Simulation summary

Q: What does HSE06 give for the Ti_Si–V_C center in 4H-silicon carbide (4H polytype, charge +1, spin 1/2, on the hexagonal site of C and the quasi-cubic site of Si, about Cs symmetry, nucleus: C with 4 Si at 1.88 to 1.90 Å, 5.74 Å from the atom with the most spin)?
A: The smallest-magnitude principal component of the carbon-13 HFC tensor is 6.58 MHz, the intermediate-magnitude principal value of the ¹³C hyperfine tensor is 6.61 MHz, the largest-magnitude principal component of the carbon-13 HFC tensor is 10.3 MHz and the core spin-polarisation contribution to the ¹³C Fermi contact term is -1.11 MHz.